Q: What does r²SCAN+rVV10 give for a random substitutional alloy of Cd$_{0.75}$Sn$_{0.25}$Se (No. 186) (remark: The cell didn't keep the structure that is given, since its atoms moved up to 1.1 Å from their sites, so its values are those of a distorted form)?
A: The volume is 28.8 Å³/atom.

Task: estimate the HSE06 result for a Zr–Sn defect pair (Zr$_\text{Hf}$–Sn$_\text{Hf}$) in monoclinic HfO$_{2}$ (No. 14).
Answer: metastable transition level above valence band (0/-1) 4.74 eV, metastable transition level below conduction band (0/-1) 0.94 eV, metastable transition level above valence band (-1/-2) 4.28 eV and metastable transition level below conduction band (-1/-2) 1.40 eV